First-principles data

Q: What does r2SCAN+rVV10 give for C22H12Br4FeO2S16 (#1)?
A: The plasma energy is 0.65 eV, the root-mean-square Fermi velocity is 1.47 ×10⁵ m/s, the product of resistivity and mean free path is 211 ×10⁻¹⁶ Ω m², the lowest plasma frequency ωp is 0.04 eV, the highest plasma frequency ωp in any direction is 1.09 eV and the product of resistivity and electron mean free path along the most favourable axis is 79.4 ×10⁻¹⁶ Ω m².

Task: estimate the r2SCAN result for La2Pt3Ga6 (#189).
Answer: plasma energy 3.80 eV, root-mean-square Fermi velocity 4.94 ×10⁵ m/s, product of resistivity and mean free path 17.8 ×10⁻¹⁶ Ω m², lowest plasma frequency ωp 3.32 eV, highest plasma frequency ωp in any direction 4.61 eV and product of resistivity and electron mean free path along the most favourable axis 10.9 ×10⁻¹⁶ Ω m²

Task: estimate the r2SCAN result for Y3Ni3Ga8 (C2/m).
Answer: plasma energy 3.22 eV, root-mean-square Fermi velocity 4.22 ×10⁵ m/s, product of resistivity and mean free path 21.6 ×10⁻¹⁶ Ω m², lowest plasma frequency ωp 2.41 eV, highest plasma frequency ωp in any direction 4.23 eV and product of resistivity and electron mean free path along the most favourable axis 12.9 ×10⁻¹⁶ Ω m²

Q: What does r2SCAN give for Hf6RuSn2 (#189)?
A: The plasma energy is 3.73 eV, the root-mean-square Fermi velocity is 3.71 ×10⁵ m/s, the product of resistivity and mean free path is 14.9 ×10⁻¹⁶ Ω m², the lowest plasma frequency ωp is 1.87 eV, the highest plasma frequency ωp in any direction is 5.89 eV and the product of resistivity and electron mean free path along the most favourable axis is 6.64 ×10⁻¹⁶ Ω m².

Task: estimate the r2SCAN result for V3RhN (#221).
Answer: plasma energy 3.83 eV, root-mean-square Fermi velocity 3.16 ×10⁵ m/s and product of resistivity and mean free path 11.3 ×10⁻¹⁶ Ω m²

Task: estimate the r2SCAN+rVV10 result for Ba2SrMgO (P4/mmm).
Answer: plasma energy 1.65 eV, root-mean-square Fermi velocity 2.84 ×10⁵ m/s, product of resistivity and mean free path 57.4 ×10⁻¹⁶ Ω m², lowest plasma frequency ωp 1.57 eV, highest plasma frequency ωp in any direction 1.69 eV and product of resistivity and electron mean free path along the most favourable axis 54.4 ×10⁻¹⁶ Ω m²

Q: What does r2SCAN give for Y2Ru2Zn (#15)?
A: The plasma energy is 3.19 eV, the root-mean-square Fermi velocity is 3.54 ×10⁵ m/s, the product of resistivity and mean free path is 18.2 ×10⁻¹⁶ Ω m², the lowest plasma frequency ωp is 2.20 eV, the highest plasma frequency ωp in any direction is 3.84 eV and the product of resistivity and electron mean free path along the most favourable axis is 13.0 ×10⁻¹⁶ Ω m².

Task: estimate the r2SCAN result for Zr2Pd2Cu2InAl (#115).
Answer: plasma energy 3.67 eV, root-mean-square Fermi velocity 4.79 ×10⁵ m/s, product of resistivity and mean free path 18.5 ×10⁻¹⁶ Ω m², lowest plasma frequency ωp 3.54 eV, highest plasma frequency ωp in any direction 3.74 eV and product of resistivity and electron mean free path along the most favourable axis 17.8 ×10⁻¹⁶ Ω m²

Q: What does r2SCAN give for MgPd12In3 (P4/mmm)?
A: The plasma energy is 4.47 eV, the root-mean-square Fermi velocity is 3.98 ×10⁵ m/s, the product of resistivity and mean free path is 11.8 ×10⁻¹⁶ Ω m², the lowest plasma frequency ωp is 3.80 eV, the highest plasma frequency ωp in any direction is 4.76 eV and the product of resistivity and electron mean free path along the most favourable axis is 10.4 ×10⁻¹⁶ Ω m².

Task: estimate the r2SCAN result for Ir8Pd (I4/mmm).
Answer: plasma energy 6.67 eV, root-mean-square Fermi velocity 5.04 ×10⁵ m/s, product of resistivity and mean free path 5.96 ×10⁻¹⁶ Ω m², lowest plasma frequency ωp 6.59 eV, highest plasma frequency ωp in any direction 6.83 eV and product of resistivity and electron mean free path along the most favourable axis 5.61 ×10⁻¹⁶ Ω m²

Task: estimate the r2SCAN result for Ti5Rh6Cu (#71).
Answer: plasma energy 3.36 eV, root-mean-square Fermi velocity 2.94 ×10⁵ m/s, product of resistivity and mean free path 13.8 ×10⁻¹⁶ Ω m², lowest plasma frequency ωp 1.99 eV, highest plasma frequency ωp in any direction 5.05 eV and product of resistivity and electron mean free path along the most favourable axis 6.27 ×10⁻¹⁶ Ω m²

Task: estimate the r2SCAN result for CaPdAl2 (#62).
Answer: plasma energy 2.74 eV, root-mean-square Fermi velocity 4.21 ×10⁵ m/s, product of resistivity and mean free path 29.3 ×10⁻¹⁶ Ω m², lowest plasma frequency ωp 2.20 eV, highest plasma frequency ωp in any direction 3.21 eV and product of resistivity and electron mean free path along the most favourable axis 22.5 ×10⁻¹⁶ Ω m²